Computed values

r²SCAN predicts that Ni3In2Sb2 (C2/m) (+3% biaxial strain in the (001) plane, other dimensions held) has a N(E) within ~0.2 eV of EF of 0.376 states/eV per atom, an energy relative to the unstrained structure of 20.09 meV atom⁻¹ and an average in-plane stress (σxx + σyy)/2 (tensile > 0) of 5.665 GPa.
LDA predicts that SnReSe4 (P-6m2) has a N(E) within ~0.2 eV of EF of 0.585 states/eV per atom.
GGA-PBEsol predicts that Ru2NiCu (R3m) has a N(E) within ~0.2 eV of EF of 1.127 states/eV per atom and an average Fermi velocity of 3.324 10⁵ m/s.
GGA-PBEsol gives BiTi2LaO6 (R32, #155) a N(E) within ~0.2 eV of EF of 0.405 states/eV per atom.